With HSE06 on r²SCAN+rVV10 geometries, we obtain for zinc-blende-type AlN alloyed with Ca and Si at cation fractions of 12.5% and 12.5%, respectively (cell and ions relaxed to zero stress, single Al$_{36}$Ca$_6$Si$_6$N$_{48}$ SQS cell) (remark: not checked against measurements) a highest filled level relative to the wurtzite phase's (aligned at the anions) of -0.19 eV and a lowest empty level relative to the wurtzite phase's (aligned at the anions) of -0.56 eV.
With HSE06 on r²SCAN+rVV10 geometries, we obtain for layered hexagonal (held flat) Zn0.67Mg0.33O with Y on 8.33% of the cation sites and compensating vacancies on 4.17% of the cation sites (stress-free, one quasi-random Zn26Mg16Y4O48 cell) (remark: not checked against measurements) a highest filled level relative to the wurtzite phase's (aligned at the anions) of 0.20 eV and a lowest empty level relative to the wurtzite phase's (aligned at the anions) of 0.11 eV.
With HSE06 on r²SCAN+rVV10 geometries, we obtain for Yb-substituted AlN in the zinc blende structure, with an Yb cation site fraction of 16.7% (cell and ions relaxed to zero stress, single Al$_{40}$Yb$_8$N$_{48}$ SQS cell) (remark: not checked against measurements; 4f levels left out) a highest filled level relative to the wurtzite phase's (aligned at the anions) of -0.05 eV and a lowest empty level relative to the wurtzite phase's (aligned at the anions) of -0.75 eV.
Calculations on h-BN-like GaN with 33.3% Sc substitution on the cation sublattice, layers constrained to be planar (cell and ions relaxed to zero stress, single Ga$_{32}$Sc$_{16}$N$_{48}$ SQS cell) with HSE06 on r²SCAN+rVV10 geometries (remark: not checked against measurements) yield a highest filled level relative to the wurtzite phase's (aligned at the anions) of 0.87 eV and a lowest empty level relative to the wurtzite phase's (aligned at the anions) of 0.00 eV.
With HSE06 on r²SCAN+rVV10 geometries, we obtain for halite-type GaN with scandium replacing 41.7% of the host cations (cell and ions relaxed to zero stress, single Ga$_{28}$Sc$_{20}$N$_{48}$ SQS cell) (remark: not checked against measurements) a highest filled level relative to the wurtzite phase's (aligned at the anions) of 0.73 eV and a lowest empty level relative to the wurtzite phase's (aligned at the anions) of -0.36 eV.
With HSE06 on r²SCAN+rVV10 geometries, we obtain for layered hexagonal (held flat) GaN with Mg on 8.33% of the cation sites and Si on 8.33% of the cation sites (stress-free, one quasi-random Ga40Mg4Si4N48 cell) (remark: not checked against measurements) a highest filled level relative to the wurtzite phase's (aligned at the anions) of 0.34 eV and a lowest empty level relative to the wurtzite phase's (aligned at the anions) of 0.00 eV.
Calculations on NaCl-type GaN with 16.7% Mg and 16.7% Ti substitution on the cation sublattice (cell and ions relaxed to zero stress, single Ga$_{32}$Mg$_8$Ti$_8$N$_{48}$ SQS cell) with HSE06 on r²SCAN+rVV10 geometries (remark: not checked against measurements) yield a highest filled level relative to the wurtzite phase's (aligned at the anions) of -0.07 eV and a lowest empty level relative to the wurtzite phase's (aligned at the anions) of -0.25 eV.
Calculations on halite-type AlN with gadolinium replacing 25% of the host cations (cell and ions relaxed to zero stress, single Al$_{36}$Gd$_{12}$N$_{48}$ SQS cell) with HSE06 on r²SCAN+rVV10 geometries (remark: not checked against measurements; 4f levels left out) yield a highest filled level relative to the wurtzite phase's (aligned at the anions) of 0.54 eV and a lowest empty level relative to the wurtzite phase's (aligned at the anions) of -0.48 eV.